Calculated properties

Calculations on C22H24La2O16 (P-1, No. 2) with r²SCAN+rVV10 yield a pressure coefficient of the band gap dE_g/dP of -171 meV/GPa, a computed bandgap volume deformation potential αV of 2.68 eV and a modulus of hydrostatic compression of 15.6 GPa.